First-principles data

When orthorhombic NiLiN (#26) is calculated with r2SCAN meta-GGA, the net moment is 0.00 μB/atom.